compound, system, theory, remark, transition level below conduction band (0/-1) [eV], transition level below conduction band (-1/-2) [eV], transition level above valence band (0/-1) [eV], transition level above valence band (-1/-2) [eV]
oxygen interstitial in melt-quenched amorphous InGaZnO4 (3 K/ps), "site of a peroxide dumbbell at defect charge 0, one O lying 1.93 and 1.94 Å from two Ga atoms, its partner 2.25 Å from In and 2.38 Å from Zn", DD-PBE0, "a learned potential made the glass; not checked against measurements, and a related check on crystals missed; a single hole may be bound too weakly; one site in one model", 0.92, 1.50, 2.58, 2.00